Simulation summary

PtCuO2 in P2/m / DFT-PBEsol / mean Cu-site bond distance (CN = 2) 1.898 angstrom